| crystal | space group | case | theory | remark | result |
|---|---|---|---|---|---|
| V₂RhC | P6₃/mmc | (11-20)-oriented surface, 4.2-Å-thick slab | LDA | - | density of states within about 0.2 eV of the Fermi level 0.905 states/eV per atom |
| SrMoNiP2 | I-4m2 | neutral Ni interstitial, 25-atom cell, from the pure elements | MACE-MPA-0 (machine-learned potential) | - | formation energy 0.48 eV |
| Mg₂SiO₄ (magnesium orthosilicate) | Fd-3m | Lu substituting for Mg (Lu_Mg), 1 out of 8 | PBEsol | doubtful | net spin moment of the cell 0.375 μB |
| MgNi₅ | Cmmm | - | EAM (force field) | - | volume 13.2 Å³/atom |
| HfTiAuCu | P4mm | (110) surface, 9.3 Å film | PBEsol | - | surface energy 1.84 J/m2 |
| YI₃ (yttrium iodide) | R-3 | ultrathin sheet, 1L nanosheet | MACE-MPA-0+D3(BJ) (machine-learned potential) | - | formation energy -1.71 eV/atom |
| RuRh₂NiAl₄ | P4mm | - | PBEsol | - | lowest optical phonon at the zone centre (negative if imaginary) 98.94 cm⁻¹ |
| Sc₂ZrN₃ | P-3m1 | (10-10)-oriented surface, 11.0-Å-thick slab | HSE06 | - | work function 4.04 eV |
| MnFe₄Co₃ | R-3m | neutral antisite Fe on the Mn sublattice (Fe_Mn), 32-atom simulation cell, with respect to the elemental phases | r2SCAN | - | formation energy -0.31 eV |
| HfZrTiS6 | - | sheet | PBEsol | - | calculated widest gap near the Fermi level 0.528 eV; calculated gap between filled and empty levels 0.528 eV |
| YSc₅InN₇ | R3m | neutral antisite Y on the Sc sublattice (Y_Sc) (site 2 of 5), 42-atom supercell | r2SCAN | - | mean outward shift of the defect site's first shell of neighbours 0.072 Å; largest shift of a host atom 0.074 Å |
| CaCuSn | Pnma | neutral Sn vacancy, 24-atom cell, from the pure elements | r2SCAN | - | formation energy 2.13 eV |
| SnGe₁₁ | Pmm2 | neutral Ge self-interstitial (Geᵢ), 24-site supercell, μ_Ge at the Ge-rich limit | r2SCAN | - | formation energy 3.87 eV |
| Pu₂Pd₂In | P4/mbm | - | SOGGA | not the ground state | magnetic moment 2.15 μB/atom |
| RhPd₇ | Fm-3m | - | HSE06 | - | density of states within about 0.4 eV of the Fermi level 1.195 states/eV per atom |
| Hf₄Zr₂CO₂ | C2/m | - | LAK | - | density of states within about 0.4 eV of the Fermi level 0.616 states/eV per atom |
| AgBi₂O₃F | P2₁/m | (0 1 0)-oriented surface, 5.3-Å-thick slab | LDA | doubtful: it includes the strain energy of another functional's geometry | surface energy 0.72 J/m2 |
| Fe₆NiPtB₈ | C2 | - | PBEsol | - | density 8.599 g/cm³; mean distance to the nearest neighbour 1.965 Å; lattice constant a 4.192 Å; lattice constant b 14.85 Å; lattice constant c 4.190 Å; β of the conventional cell 90.22 ° |
| TiTa₃W₂N₆ | P3m1 | neutral N vacancy (V_N) (site 1 of 6), 48-atom supercell | PBEsol | - | density of states within about 0.4 eV of the Fermi level 0.379 states/eV per atom; spin polarisation near the Fermi level -1.29 %; net spin moment of the cell 0.384 μB; largest spin moment on one atom 0.061 μB |
| CdSnZnO3 | P21/m | (010) surface, 4.4 Å film | r2SCAN | - | ionization potential 5.52 eV |
| ZrCr₆Ge₆ | P6/mmm | - | OFR2 | - | density of states within about 0.4 eV of the Fermi level 0.805 states/eV per atom |
| BaPt4Ge12 | Im-3 | Pd substituting for Pt, 1 in 8 | PBEsol | - | density of states within about 0.4 eV of the Fermi level 0.478 states/eV per atom |
| BaMo6Te8 | R-3 | neutral Te vacancy (4-fold site), 30-atom cell, from the pure elements | PBEsol | - | formation energy 2.94 eV |
| Nb₂Co₃Sn | - | (10-10)-oriented film, thickness ≈ 9 Å, indices referred to the ordered cell, Rh substituted for the outermost Co | HSE06 | - | density of states within about 0.2 eV of the Fermi level 0.643 states/eV per atom |